Computed values

crystal & space group & method & L* value & redness (a*) & CIELAB b* & C*ab \\
\hline
Ag8 Au2 Zn1 & C2/m & r2SCAN & 97 & -4 & 12 & 13 \\
Ca2YGa6 & P6/mmm & r2SCAN & 73 & 2 & 10 & 10 \\
Y2AlSi3 & Fmmm & r2SCAN & 84 & -1 & 7 & 7 \\
Ag2 Bi2 Ca1 & Cmcm & r²SCAN+rVV10 & 74 & 11 & 5 & 12 \\
Au3 Ca2 Ga1 & Cm & r2SCAN & 77 & 3 & -5 & 6 \\
Al8 Sr1 & I4/mmm & r2SCAN & 92 & -1 & 0.00 & 1 \\
Au1 Zn2 & Cmcm & r2SCAN & 83 & 5 & -2 & 6 \\
Cu5 Si3 Sr2 & Ibam & r2SCAN & 81 & -1 & 15 & 15 \\
Ge1 Nb1 Sc1 & P4/nmm & r2SCAN & 76 & 1 & -2 & 2 \\
La2Ni4PtSb3 & P-4m2 & r2SCAN & 73 & 0.00 & 7 & 7 \\
Pr2Co2Al & C2/c & r2SCAN & 81 & 1 & 0.00 & 1 \\
TiSbTe4 & C2/m & r²SCAN+rVV10 & 71 & 1 & -6 & 6 \\
Co4 Ir1 Nb1 & F-43m & r2SCAN & 80 & 0.00 & -1 & 1 \\
BaPdZn2 & R3m & r2SCAN & 83 & -4 & 14 & 14 \\
Au1 Fe2 Rh1 & P4/mmm & r2SCAN & 83 & 3 & 5 & 6 \\
Ba2AuGe3 & P-6m2 & r2SCAN & 74 & 8 & 12 & 14 \\